Simulation summary

PBEsol at r2SCAN's lattice predicts that the point defect N_O in α-aluminum oxide (charge -1, C2 symmetry) has a ⟨d(N–Al)⟩ over 4 Al neighbors of the defect N of 1.854 angstrom.